formula & space group & theory & unscreened plasma frequency [eV] & rms Fermi velocity ⟨v_F²⟩^(1/2) [×10⁵ m/s] & ρ$_{0}$ × λ [×10⁻¹⁶ Ω m²] & lowest free-carrier plasma energy [eV] & maximum plasma frequency [eV] & product of bulk resistivity and mean free path (ρ$_{0λ}$) along the optimal axis [×10⁻¹⁶ Ω m²] \\
\hline
ZrPdGa2 & Cmcm & r2SCAN meta-GGA & 4.05 & 4.63 & 17.8 & 3.26 & 4.53 & 14.0 \\
orthorhombic VMoB$_{3}$ & Cmcm, No. 63 & r2SCAN meta-GGA & 5.09 & 5.15 & 10.3 & 3.61 & 6.10 & 7.46 \\
monoclinic Ca$_{2}$NiVO$_{6}$ & P2$_{1}$/m, No. 11 & r²SCAN+U & 1.77 & 2.88 & 47.6 & 1.61 & 1.90 & 38.4 \\
orthorhombic Ca$_{5}$MgGa$_{6}$ & Immm, No. 71 & r2SCAN meta-GGA & 3.77 & 6.39 & 23.7 & 2.95 & 4.13 & 19.9 \\
Sc2TeSe & P-6m2 & r2SCAN meta-GGA & 2.77 & 3.49 & 23.5 & 2.62 & 3.04 & 18.6 \\
EuMg5As4 & P-3m1 & r2SCAN meta-GGA & 0.42 & 1.72 & 639 & 0.06 & 0.51 & 431 \\
tetragonal Ni$_{8}$Al & I4/mmm, No. 139 & r2SCAN meta-GGA & 5.40 & 3.77 & 7.95 & 5.39 & 5.40 & 7.57 \\
Zr3RhGa5 & P-62m & r2SCAN meta-GGA & 3.19 & 4.52 & 22.8 & 2.91 & 3.69 & 14.3 \\